Relaxed structures from a DFT study of these cases:
- a Ge dangling bond (backed by two Si and one Ge) with added SH near the interface of SiO2 on relaxed Si0.5Ge0.5(001)
- a Ge dangling bond (backed by two Si and one Ge) near the interface of SiO2 on relaxed Si0.5Ge0.5(001)

They can include metastable forms and reference structures, such as a clean host or a free molecule. Learned potentials proposed many of the starting structures, and made any amorphous part.

A periodic cell (Ge47H4O72SSi89), relaxed in r2SCAN:
213
Lattice="11.1006 0 0 0 11.1006 0 0.0499 0.6202 30.3851" pbc="T T T"
O 10.449 5.533 0.133
O 10.948 0.365 0.328
O 5.368 9.186 0.414
Ge 6.639 1.161 0.53
Ge 1.686 7.327 0.49
O 3.529 10.962 0.451
Si 4.696 4.785 0.708
Si 6.617 6.302 0.741
Si 0.958 1.474 0.8
Si 9.925 10.277 0.816
Si 9.524 4.447 0.911
Si 5.851 8.303 1.714
Si 2.706 0.327 1.826
Ge 5.625 2.933 1.921
Si 2.852 5.742 1.883
Ge 0.105 8.57 1.931
Si 8.23 0.165 2.054
Ge 10.975 3.036 2.112
Si 8.195 5.65 2.324
Ge 4.232 7.185 3.233
Ge 4.122 1.593 3.293
Si 1.455 4.384 3.31
Si 6.976 9.743 3.305
Si 1.53 9.9 3.304
Ge 9.729 7.179 3.352
Ge 9.595 1.573 3.463
Si 6.933 4.17 3.551
Ge 5.528 11.182 4.645
Ge 0.035 0.126 4.699
Si 2.785 2.995 4.711
Ge 0.031 5.72 4.719
Ge 5.508 5.68 4.74
Si 2.856 8.535 4.699
Si 8.368 8.526 4.768
Si 8.322 2.922 4.926
Ge 1.43 1.566 6.096
Si 4.111 4.337 6.144
Ge 1.459 7.129 6.093
Ge 6.99 7.08 6.108
Si 4.158 9.883 6.117
Si 9.726 9.887 6.134
Ge 6.927 1.46 6.154
Si 9.73 4.353 6.155
Ge 0.034 2.973 7.511
Ge 5.543 2.952 7.507
Si 2.761 5.698 7.514
Si 8.342 5.69 7.521
Ge 0.037 8.524 7.514
Ge 5.579 8.525 7.49
Si 2.788 11.242 7.493
Si 8.344 11.211 7.526
Ge 4.132 1.548 8.907
Ge 9.705 1.55 8.886
Si 1.419 4.334 8.905
Si 6.981 4.312 8.893
Ge 4.148 7.11 8.873
Ge 9.697 7.107 8.902
Si 1.443 9.888 8.907
Si 6.98 9.87 8.903
Si 2.781 2.978 10.277
Si 8.356 2.959 10.273
Ge 5.551 5.685 10.262
Ge 11.094 5.668 10.29
Si 2.801 8.509 10.284
Si 8.319 8.516 10.278
Ge 5.58 11.246 10.291
Ge 0.026 11.25 10.293
Si 9.679 9.881 11.635
Ge 1.442 1.588 11.695
Ge 7.006 1.579 11.69
Si 4.13 4.338 11.654
Si 9.69 4.304 11.689
Ge 1.43 7.068 11.663
Ge 6.955 7.102 11.667
Si 4.17 9.874 11.661
Ge 5.577 3.044 13.035
Si 8.304 5.669 13.031
Ge 11.065 8.485 12.976
Si 2.839 11.258 13.025
Ge 0.028 2.999 13.116
Si 2.762 5.637 13.086
Ge 5.538 8.501 13.083
Si 8.37 11.243 13.063
Si 1.391 9.869 14.26
Ge 4.247 1.582 14.412
Ge 9.697 7.02 14.399
Si 7.025 9.844 14.414
Ge 9.719 1.569 14.487
Si 6.901 4.445 14.487
Ge 4.069 7.082 14.467
Si 1.445 4.306 14.581
Si 2.622 8.514 15.722
Si 8.264 3.017 15.762
Si 8.385 8.473 15.78
Ge 0.111 11.199 15.778
Ge 5.688 11.235 15.788
Si 2.83 2.851 15.907
Ge 0.043 5.767 15.946
Ge 5.505 5.842 15.973
Ge 3.743 10.246 16.864
Si 2.025 0.851 17.009
Si 10.194 9.412 16.972
Si 7.101 1.54 17.133
Si 0.838 7.756 17.097
Si 4.213 4.261 17.262
Ge 9.656 4.282 17.263
Si 6.917 7.367 17.278
S 10.866 2.58 18.023
O 8.253 0.824 18.072
O 7.558 6.294 18.317
O 6.339 8.534 18.298
H 3.963 9.837 18.311
Si 5.518 2.647 18.406
O 3.268 5.066 18.391
O 9.796 9.838 18.519
O 1.913 0.714 18.682
O 1.08 7.621 18.743
O 4.397 1.538 18.862
Si 8.745 5.535 19.091
Si 8.881 10.978 19.216
H 10.99 3.02 19.28
Si 2.968 1.524 19.608
O 0.873 5.16 19.567
O 9.842 6.625 19.593
O 2.326 2.987 19.723
Si 2.373 4.573 19.651
O 6.246 3.13 19.775
Si 0.342 6.673 19.827
Si 6.516 9.099 19.81
O 7.597 10.286 19.926
O 9.806 0.656 20.319
O 8.114 4.822 20.41
O 5.08 9.637 20.367
O 7.002 7.93 20.847
Si 6.679 4.216 20.872
O 5.527 5.347 20.921
O 3.231 0.981 21.09
O 2.939 5.038 21.08
O 3.896 7.421 21.116
O 0.664 7.136 21.336
Si 4.178 5.905 21.596
Si 4.303 8.907 21.598
Si 10.41 11.389 21.784
O 9.973 9.857 22.014
O 0.918 11.447 22.008
O 2.992 9.705 22.078
O 6.822 3.456 22.278
Si 2.506 11.246 22.256
Si 6.821 7.94 22.462
O 5.415 8.71 22.787
O 9.736 1.248 22.885
Si 0.526 6.877 22.922
O 6.831 6.432 23.027
O 4.197 5.792 23.21
O 8.011 8.675 23.215
O 10.997 5.43 23.268
Si 9.544 9.084 23.352
O 1.95 7.044 23.648
O 10.599 7.912 23.587
O 3.023 0.635 23.707
Si 6.494 3.039 23.801
O 5.088 2.265 23.919
Si 9.211 1.953 24.235
O 9.715 3.46 24.201
O 7.6 1.969 24.286
Si 3.193 6.322 24.369
Si 10.071 4.976 24.516
Si 7.13 5.907 24.536
O 9.563 10.005 24.643
Si 3.992 1.414 24.748
O 6.525 4.407 24.687
O 8.731 5.861 24.693
O 2.729 5.058 25.244
O 3.924 7.401 25.316
O 3.074 2.475 25.536
O 9.754 1.254 25.591
O 6.503 6.969 25.596
O 4.682 11.531 25.848
O 10.88 5.085 25.903
Si 10.122 10.811 25.884
O 0.629 10.639 26.019
Si 3.142 3.897 26.276
Si 5.174 7.573 26.33
O 5.245 9.132 26.77
O 4.589 4.174 26.935
Si 4.485 10.528 27.119
O 9.445 10.22 27.231
O 2.891 10.29 27.303
Si 1.418 10.906 27.414
O 2.134 3.868 27.512
Si 10.605 5.036 27.487
O 1.351 1.384 27.696
O 4.957 6.686 27.667
O 9.101 5.549 27.819
O 10.791 3.517 28.065
Si 5.148 5.134 28.105
O 0.568 6.048 28.186
Si 1.164 2.861 28.291
O 6.696 4.699 28.257
O 5.001 11.142 28.545
Si 10.138 9.686 28.591
O 0.601 10.156 28.595
O 10.19 8.09 28.762
Si 7.969 5.389 28.96
Si 0.164 7.04 29.404
O 4.399 4.962 29.531
O 7.44 6.788 29.636
H 7.411 2.294 29.677
O 1.572 2.839 29.846
O 9.311 10.318 29.821
O 8.579 4.434 30.139
Si 5.045 11.262 30.185
H 2.766 8.947 30.357

A periodic cell (Ge47H4O72SSi89), relaxed in HSE06:
213
Lattice="11.1006 0 0 0 11.1006 0 0.0499 0.6202 30.3851" pbc="T T T"
O 10.438 5.549 0.152
O 10.947 0.356 0.349
O 5.376 9.18 0.422
Ge 6.648 1.154 0.528
Ge 1.69 7.318 0.502
O 3.543 10.954 0.463
Si 4.705 4.791 0.727
Si 0.961 1.466 0.792
Si 6.624 6.3 0.764
Si 9.931 10.265 0.827
Si 9.526 4.452 0.923
Si 5.856 8.303 1.723
Si 2.711 0.328 1.824
Ge 5.635 2.928 1.922
Si 2.859 5.741 1.898
Ge 0.113 8.563 1.943
Si 8.234 0.158 2.056
Ge 10.988 3.036 2.11
Si 8.2 5.648 2.342
Ge 4.237 7.19 3.239
Ge 4.126 1.595 3.294
Si 1.464 4.382 3.317
Si 6.982 9.741 3.309
Si 1.538 9.904 3.306
Ge 9.734 7.18 3.363
Ge 9.601 1.574 3.46
Si 6.937 4.163 3.556
Ge 5.532 11.182 4.641
Ge 0.041 0.127 4.697
Si 2.791 2.996 4.715
Ge 0.037 5.718 4.722
Ge 5.514 5.68 4.737
Si 2.863 8.541 4.701
Si 8.373 8.528 4.774
Si 8.329 2.92 4.927
Ge 1.436 1.565 6.095
Si 4.116 4.34 6.143
Ge 1.466 7.131 6.092
Ge 6.996 7.078 6.108
Si 4.163 9.887 6.118
Si 9.731 9.89 6.133
Ge 6.933 1.458 6.152
Si 9.734 4.352 6.154
Ge 0.04 2.974 7.509
Ge 5.55 2.954 7.502
Si 2.768 5.699 7.512
Si 8.348 5.689 7.519
Ge 0.043 8.527 7.51
Ge 5.585 8.526 7.486
Si 2.794 11.243 7.491
Si 8.35 11.211 7.524
Ge 4.138 1.551 8.903
Ge 9.711 1.552 8.882
Si 1.427 4.335 8.901
Si 6.988 4.313 8.888
Ge 4.153 7.113 8.87
Ge 9.702 7.109 8.898
Si 1.45 9.889 8.903
Si 6.988 9.87 8.898
Si 2.787 2.982 10.272
Si 8.362 2.962 10.267
Ge 5.558 5.687 10.255
Ge 11.101 5.67 10.283
Si 2.807 8.513 10.279
Si 8.324 8.518 10.273
Ge 5.587 11.248 10.283
Ge 0.034 11.252 10.287
Si 4.135 4.342 11.646
Si 9.684 9.883 11.625
Ge 1.45 1.59 11.69
Ge 7.012 1.581 11.682
Si 9.695 4.307 11.679
Ge 1.437 7.07 11.657
Ge 6.961 7.104 11.662
Si 4.176 9.877 11.652
Ge 5.583 3.047 13.023
Si 8.311 5.669 13.021
Ge 11.069 8.488 12.967
Si 2.848 11.258 13.017
Ge 0.033 3.004 13.105
Si 2.769 5.639 13.077
Ge 5.54 8.505 13.076
Si 8.378 11.244 13.05
Si 1.399 9.871 14.249
Ge 4.254 1.583 14.402
Ge 9.701 7.024 14.389
Si 7.034 9.848 14.399
Ge 9.723 1.571 14.473
Si 6.91 4.445 14.473
Ge 4.071 7.086 14.461
Si 1.452 4.311 14.567
Si 2.62 8.519 15.715
Si 8.272 3.018 15.75
Si 8.389 8.478 15.765
Ge 0.12 11.204 15.759
Ge 5.699 11.239 15.776
Si 2.834 2.855 15.886
Ge 0.049 5.771 15.931
Ge 5.516 5.84 15.955
Ge 3.748 10.255 16.847
Si 2.032 0.861 16.989
Si 10.198 9.42 16.953
Si 7.108 1.548 17.126
Si 0.833 7.761 17.089
Si 4.219 4.257 17.236
Ge 9.677 4.274 17.244
Si 6.929 7.362 17.263
S 10.889 2.569 17.981
O 8.25 0.849 18.085
O 7.591 6.29 18.283
O 6.345 8.516 18.288
H 3.967 9.84 18.295
Si 5.512 2.647 18.386
O 3.282 5.063 18.364
O 9.796 9.859 18.493
O 1.918 0.726 18.66
O 1.066 7.619 18.733
O 4.397 1.533 18.831
Si 8.756 5.517 19.073
H 11.027 3.003 19.237
Si 8.883 10.984 19.208
O 0.892 5.157 19.542
Si 2.975 1.528 19.585
Si 2.392 4.577 19.626
O 9.85 6.595 19.596
O 2.345 2.994 19.703
O 6.212 3.143 19.76
Si 0.348 6.659 19.819
Si 6.521 9.092 19.793
O 7.602 10.276 19.902
O 9.805 0.648 20.322
O 5.084 9.633 20.34
O 8.107 4.8 20.377
O 7.001 7.934 20.839
Si 6.674 4.211 20.856
O 5.539 5.354 20.935
O 2.959 5.047 21.05
O 3.237 0.991 21.069
O 3.908 7.43 21.118
O 0.669 7.108 21.331
Si 4.184 5.913 21.591
Si 4.314 8.92 21.581
Si 10.425 11.397 21.782
O 10.007 9.867 22.028
O 0.933 11.466 21.994
O 3.006 9.722 22.058
Si 2.519 11.261 22.239
O 6.829 3.442 22.255
Si 6.822 7.96 22.451
O 5.425 8.741 22.769
O 9.756 1.252 22.886
Si 0.521 6.861 22.916
O 6.825 6.461 23.029
O 4.178 5.796 23.201
O 8.016 8.701 23.186
O 10.996 5.417 23.27
Si 9.551 9.081 23.346
O 10.583 7.891 23.564
O 3.035 0.646 23.691
O 1.935 7.038 23.659
Si 6.505 3.035 23.779
O 5.117 2.235 23.905
Si 9.233 1.948 24.24
O 9.771 3.44 24.24
O 7.626 1.992 24.276
Si 3.187 6.321 24.369
Si 10.076 4.972 24.524
Si 7.12 5.906 24.523
Si 4.01 1.408 24.737
O 6.505 4.41 24.652
O 8.718 5.828 24.675
O 9.564 9.968 24.658
O 2.743 5.058 25.25
O 3.927 7.397 25.31
O 3.112 2.485 25.521
O 9.747 1.222 25.589
O 6.501 6.959 25.593
O 4.68 11.522 25.845
O 10.868 5.127 25.913
Si 10.118 10.786 25.89
O 0.623 10.614 26.02
Si 3.155 3.896 26.278
Si 5.175 7.569 26.324
O 5.243 9.127 26.762
O 4.588 4.179 26.96
Si 4.484 10.521 27.117
O 9.446 10.208 27.242
O 2.892 10.289 27.3
Si 1.416 10.896 27.406
O 2.131 3.85 27.497
Si 10.6 5.037 27.493
O 1.342 1.375 27.669
O 4.963 6.689 27.663
O 9.1 5.545 27.84
O 10.788 3.508 28.036
Si 5.15 5.145 28.121
O 0.567 6.027 28.212
Si 1.155 2.847 28.269
O 6.695 4.704 28.279
O 4.999 11.125 28.546
Si 10.148 9.679 28.597
O 0.606 10.156 28.595
O 10.208 8.086 28.76
Si 7.969 5.389 28.981
Si 0.165 7.032 29.417
O 4.404 4.991 29.547
H 7.422 2.289 29.676
O 7.441 6.783 29.66
O 1.554 2.816 29.824
O 9.326 10.303 29.831
O 8.582 4.435 30.155
Si 5.051 11.251 30.186
H 2.771 8.934 30.36
